{"formula": "V_O defect in the interface region of a-La2O3 on a-HfO2", "case": "3.5 Å deep in the a-La2O3 layer measured from interface 1, bonded to 4 La", "xc": "HSE06", "remark": "one site in one model; this method missed its lab check", "isotropic La-139 hyperfine coupling of the atom with the most spin (charge state -1) [MHz]": 302.4}
{"formula": "an O vacancy near the interface of amorphous La2O3 on amorphous SiO2", "case": "6.1 Å into the amorphous La2O3 from interface 1, at a site bonded to 4 La", "xc": "HSE06", "remark": "one site in one model; this method missed its lab check", "isotropic La-139 hyperfine coupling of the atom with the most spin (charge state +1) [MHz]": 368.2}